{"compound": "bare (110) face of RuAl", "system": "surface Ru atom (bonded to 6 Al and 4 Ru, and to 2 C of the adsorbate; 0.1 Å above the adsorbate-free surface's top heavy atom; one of 2 alike) beside intact adsorbed benzotriazole, adsorbed at a surface density of 1.00 × 10¹⁴ per cm²", "method": "PBEsol ΔSCF on r2SCAN+rVV10 geometries", "remark": "its lab check passed, but had no case like this; its calibration, in a metal, may not carry over", "E_B(Ru 3d5/2) (E_F = 0, calibrated to one experimental line) [eV]": 278.94}
{"compound": "gas-phase dissociation IrCp(cod)⁻ → IrCp⁻ + cod", "system": "cod: 1,5-cyclooctadiene", "method": "ωB97M-V//ωB97X-D3(BJ)", "remark": "not checked against measurements; the ion is at best metastable", "energy change on dissociation at 0 K [eV]": 3.31}
{"compound": "electron-induced loss of a singly charged oxygen cation from gas-phase CrO2(OH)2 leaving neutral CrO(OH)2 and 2 free electrons", "method": "r2SCAN-D4//ωB97X-D3(BJ)", "remark": "not checked against measurements; the double hybrid and the other functionals disagree", "thermochemical threshold E_th(0 K) [eV]": 18.83}
{"compound": "amorphous hydrogenated silicon carbonitride (a-SiCN:H) containing 21 at.% hydrogen (Si46N32C26H28 model)", "system": "reaction Si-N + NH3 → Si-NH2 + H-N of one molecule with one Si-N bond, lowest among the bonds of this kind examined", "method": "r2SCAN on r2SCAN+rVV10 geometries", "remark": "barely checked against measurements; the glass is a bond-switching model; this glass's gap and easiest reactions may be those of defects; probably about 0.2 eV too low, to judge by coupled cluster on molecules; the molecule may have easier ways to react", "barrier height ΔE‡ relative to the infinitely separated molecule and glass [eV]": 0.21}
{"compound": "titanium trialuminide", "space_group": "I4/mmm, tetragonal", "system": "gallium-for-aluminum substitution, most favorable crystallographically distinct site", "method": "r²SCAN", "remark": "not checked against measurements", "solution energy of Ga relative to bulk Ga and bulk Al [eV]": -0.03}
{"compound": "4H-SiC", "space_group": "P63mc", "system": "Mn on Si's site, 4H polytype, quasi-cubic (k) Si site, charge +1, 2 unpaired electrons, no free-carrier scattering, averaged over directions", "method": "HSE06 (partly with r2SCAN force constants) + T-matrix and Boltzmann transport", "remark": "the same calculation in r2SCAN missed its lab check on dopants that give free carriers; the defect's scattering is probably a little low; leaves out scattering by the defect's spin or reorientation; from a small supercell, whose images affect the defect strongly", "defect concentration at which κ_latt(300 K) is 10% below its defect-free value [cm^-3]": 5.9e+18, "defect concentration at which κ_latt(300 K) is 50% below its defect-free value [cm^-3]": 1.1e+20}
{"compound": "the reaction CHNH2* → CHNH* + H* on Si-terminated ZrSi2(021) (axes c < a < b)", "method": "RPBE//rev-vdW-DF2", "transition-state energy relative to the adsorbed reactant [eV]": 0.88}
{"compound": "tetragonal (P42/nmc) ZrO2 with Bi on 12.5% of the cation sites and compensating vacancies on 3.12% of the O sites", "system": "stress-free, one quasi-random Zr28Bi4O62 cell", "method": "r2SCAN+rVV10", "remark": "this method missed its lab check; the tetragonal cell is distorted, and is tetragonal only on average", "tr(ε^S)/3 (static, relative)": 41.8, "minimum principal static dielectric constant (clamped, constant strain)": 24.3, "intermediate principal component of the static permittivity tensor (clamped)": 42.3, "highest principal component of the static clamped-strain permittivity": 58.8}
{"compound": "gas-phase reaction SnH3 → SnH2 + H", "method": "r2SCAN-D4//PBE0-D3(BJ)", "bond dissociation enthalpy (BDE) at 298 K [kJ/mol]": 216.7}
{"compound": "the gas-phase dissociation HfCl2(OH) → HfCl2 + OH", "method": "CCSD(T)//ωB97X-D3(BJ)", "remark": "not checked against measurements; spin-contaminated", "BDE(0 K) [eV]": 5.65}
{"compound": "F⁻ attack on a GeH2(SiH3)-OH cluster representing SiGe with Ge–O bond rupture in aqueous medium", "system": "with 3 extra explicit water molecules and 1 M etchant, via an associative route", "method": "ωB97M-V/SMD//B3LYP-D4", "remark": "this method missed its lab check; rough, as its top isn't a saddle", "gas-phase electronic contribution to ΔG‡ at 25 °C [kJ/mol]": -12.4, "implicit solvation contribution to the free energy barrier at 25 °C [kJ/mol]": 43.7, "zero-point correction to the Gibbs free energy barrier at 25 °C [kJ/mol]": 1.1, "thermal enthalpy term ΔH‡_therm of the Gibbs energy of activation at 25 °C [kJ/mol]": 0.0, "−TΔS‡ at 25 °C [kJ/mol]": 51.7}
{"compound": "BCl3 adsorbed on bare GaN(10-10)", "system": "coverage 1.01 per nm², reacted: split into BCl2 (on N) and Cl (on Ga), 1 B-Cl bond opened", "method": "RPBE-D3//r2SCAN+rVV10", "remark": "not checked against measurements; other products may be lower", "reactive adsorption energy E_ads vs. gas-phase adsorbate (more negative = stronger binding) [eV]": -2.88}
{"compound": "defect complex of Al_Ga and H near the interface of amorphous Al2O3 on amorphous InGaZnO4", "system": "6.3 angstroms inside the InGaZnO4 (amorphous) from interface 1", "method": "HISS", "remark": "one site in one model; shallow levels aren't counted; includes a wider rearrangement of the stack", "stable charge state across the a-InGaZnO4 band gap [e]": 1}
{"compound": "initially clean amorphous Al2O3 with 5.4 O atoms per nm² each replaced by 2 Cl", "system": "1.11 nm² supercell", "method": "r2SCAN+rVV10", "remark": "a rebuilt layer, which a real surface needn't reach; one patch of a glass that a learned potential made", "initial mean Bader charge on lifted surface Al with 4 bonds to added Cl [e]": 2.58, "mean Bader charge after the modification, lifted surface Al bonded to 4 Cl of the added atoms [e]": 2.47}
{"compound": "tetragonal perovskite barium titanate", "system": "antimony-for-titanium substitution, each chemical potential set to the energy per atom of the pure element", "method": "HSE06", "remark": "the perfect host is probably unstable at 0 K; a hybrid suits this metal reservoir poorly; not checked against measurements", "defect formation energy at mid-gap [eV]": 5.02, "stable charge state q at midgap E_F [e]": 1, "charge-state +1 formation energy (E_F at the VB maximum) [eV]": 3.34, "charge-state 0 formation energy (E_F at the VB maximum) [eV]": 6.48, "charge-state -1 formation energy (E_F at the VB maximum) [eV]": 9.76}
{"compound": "YNiGe2", "space_group": "Cmcm, orthorhombic", "system": "r2SCAN-relaxed structure, a < c < b", "method": "PBEsol", "areal ballistic conductance for transport normal to the (111) plane [×10¹⁵ S/m²]": 0.540}
{"compound": "Si(100)-p(2×2) (clean, buckled dimers)", "system": "surface Si atom (bonded to 3 Si, and to N of the adsorbate; 0.4 Å below the adsorbate-free surface's top heavy atom) beside reacted SiH3(NiPr2) (split into C6H16NSi (on Si) and H (on Si)), adsorbed at a surface density of 0.85 × 10¹⁴ per cm²", "method": "HSE06 ΔSCF on r2SCAN+rVV10 geometries", "remark": "its lab check passed, but had no case like this; other products may be lower", "Si 2p3/2 binding energy (referenced to the vacuum level of the adsorbate-free surface, calibrated to one measured line) [eV]": 105.42, "XPS chemical shift of Si 2p3/2 from the substrate component [eV]": 1.12}
{"compound": "gas-phase addition reaction of VOCl3 with H2O giving V(OH)2Cl3", "method": "ωB97X-D3(BJ)", "H–O distance in the product (broken bond) [Å]": 3.93, "H-O Mayer BO (cleaved bond, product)": 0.00, "length of the new vanadium–oxygen bond in the reaction product [Å]": 1.74, "MBO(V–O) for the new bond in the product": 1.32, "length of the new hydrogen–oxygen bond in the reaction product [Å]": 0.97, "MBO(H–O) for the new bond in the product": 0.92}
{"compound": "bare Pt(111)", "system": "reaction Hf(NMe2)4 → C8H23HfN4* + H* (by C-H scission; Hf(NMe2)4 = tetrakis(dimethylamido)hafnium) at a full inhibitor layer of aniline (bound by aniline → aniline*; 1.8 per nm²), 1.67 nm² cell, gas at 10 Pa", "method": "transition-state theory on r2SCAN+rVV10", "remark": "not checked against measurements; assumes that the H is carried off; with estimated vibrations", "log10 of the site-normalized net reaction rate in s⁻¹ at 150 °C, with competing channels neglected": -2.2, "log10 of the site-normalized net reaction rate in s⁻¹ at 250 °C, with competing channels neglected": -2.9, "log10 of the site-normalized net reaction rate in s⁻¹ at 350 °C, with competing channels neglected": -3.4}
{"compound": "IGZO", "space_group": "P2/m, monoclinic", "system": "tungsten–vacancy complex (W_In–V_In), Ga and Zn ordered in rows, charge 0, on the In site with 6 O at 2.15 to 2.21 Å and the In site with 6 O at 2.17 to 2.23 Å, atom: In with 6 O at 2.06 to 2.43 Å, 3.3 Å from the defect", "method": "HSE06 ΔSCF on r2SCAN geometries", "remark": "such values missed their lab check, which had only other elements", "In 3d binding energy shift with respect to the corresponding site in the pristine bulk [eV]": 0.43, "ΔE_B(In 3d) relative to the perfect-crystal In site average [eV]": 0.45}
{"compound": "(101) surface of α-cristobalite SiO2 with a single-silanol density of 4.9 nm⁻²", "system": "etch step (*O)3Zr(OH) + HF(g) + H2O(g) → (*O)3ZrF + H2O(g) + H2O(g) (HF replacing OH, with H2O as the proton's relay; Zr in place of the reacting Si atom), cell area 1.63 nm²", "method": "RPBE//r2SCAN+rVV10", "remark": "r2SCAN+rVV10 missed its lab check on barriers; a barrierless path may exist; a higher saddle may lie on the way; the saddle covers only a later part of the step; the saddle may be that of another motion", "E_act (measured from the beginning of the reaction pathway) [eV]": 0.30, "TS energy relative to isolated reactants [eV]": -1.17, "overall E_a (max. rise from any state to a later one, incl. desorption) [eV]": 0.78}
{"compound": "atomic P on the Si-terminated C54-TiSi2(111) surface", "system": "axes a < b < c, 1.5 P atoms/nm², most stable site", "method": "rev-vdW-DF2", "remark": "this method missed its lab check on pure metals; the clean surface is partly reconstructed", "P chemisorption energy (gas ref. PH3 − 3/2 H2, exothermic negative) [eV]": -0.90}
{"compound": "HfN(100) slab with Hf/N termination and a CHC adsorbate layer", "system": "supercell area of 1.03 nm²", "method": "rev-vdW-DF2", "remark": "the surface itself rearranges; at best metastable in rev-vdW-DF2; the program warned about an electronic state", "electron work function at a surface coverage of 11.7 nm⁻² [eV]": 3.77, "average net Bader charge on each adsorbate at 11.7 nm^-2 [e]": -0.64}
{"compound": "bare (100) face of TiN", "system": "dicarbonyl(methylcyclopentadienyl)(nitrosyl)molybdenum adsorbed, at a gas pressure of 10 Pa, in a 1.16 nm² simulation cell", "method": "transition-state theory on rev-vdW-DF2//r2SCAN+rVV10", "remark": "not checked against measurements", "log10 of the equilibrium fractional coverage by the intact molecule at 250 °C, ignoring reactions": 0.0}
{"compound": "reaction AlH(CH3)2* + TaBr5* → AlH(CH3)2Br* + TaBr4* on the Al-terminated Al3Ta(110) surface", "method": "optB88-vdW//rev-vdW-DF2", "remark": "this method puts whole depositions too far uphill", "reaction energy for separately adsorbed reactants and products [eV]": -1.04}
{"compound": "gaseous TaCl5(AsH3)⁻", "system": "doublet, anion of: (arsine)pentachlorotantalum", "method": "ωB97X-D3(BJ)", "highest Cl Hirshfeld spin population": 0.07, "Hirshfeld spin population on the arsine ligand": 0.04}
{"compound": "gas-phase CF3OCF3 fragmentation yielding CF3O and CF3", "system": "parent molecule: bis(trifluoromethyl) ether", "method": "ωB97M-V//ωB97X-D3(BJ)", "remark": "not checked against measurements", "BDE(0 K) [eV]": 4.57}
{"compound": "MoSe2 (3 ML, layer sequence AbA BcB CbC)", "system": "bottom-up stacking notation, uppercase anions", "method": "HSE06 on r2SCAN+rVV10 geometries", "remark": "not checked against measurements", "fraction of the CBM probability density in layer 2 from the bottom [%]": 47, "fraction of the CBM probability density in layer 3 from the bottom [%]": 25}
{"compound": "reaction Mo((CH3)3CN)(N(CH3)2)2* → Mo((CH3)3CN)(N(CH3)2)* + N(CH3)2* on Si-terminated Mo3Si(110)", "method": "optB88-vdW//rev-vdW-DF2", "remark": "this method puts whole depositions too far uphill", "reaction energy for separately adsorbed reactants and products [eV]": -0.58}
{"compound": "amorphous Ga2O3", "system": "O atom (bonded to 3 Ga; 2.90 Å from the defect) at an O vacancy holding one H (charge -1; as H on metal; the missing O was bonded to 3 Ga; nearest metals Ga at 1.6 Å, Ga at 1.9 Å, Ga at 2.4 Å, Ga at 3.2 Å and Ga at 3.5 Å)", "method": "HSE06 on r2SCAN geometries", "remark": "such values missed their lab check; a learned potential made the glass; metals trap two of the electrons, and in HSE06 such forms are almost never as stable as charge +1", "oxygen-17 quadrupolar coupling C_Q [MHz]": 3.89}
{"compound": "Sn + La system (two neutral atoms in free space)", "system": "lowest-energy spin-unrestricted solution found", "method": "scalar-relativistic r2SCAN", "number of excess majority-spin electrons at a distance of 1.6 Å": 1, "number of excess majority-spin electrons at a distance of 1.8 Å": 1, "number of excess majority-spin electrons at a distance of 2 Å": 1, "number of excess majority-spin electrons at a distance of 2.2 Å": 1, "number of excess majority-spin electrons at a distance of 2.4 Å": 1, "number of excess majority-spin electrons at a distance of 2.6 Å": 1}
{"compound": "pre-reactive complex for gas-phase ligand exchange between WCl5 and SiH2I2 to form WCl4I and SiH2ClI", "system": "spin doublet", "method": "ωB97M-V//ωB97X-D3(BJ)", "remark": "not checked against measurements; strong spin-orbit coupling is left out", "enthalpy relative to the separated reactants at 298 K [kJ/mol]": -16.0}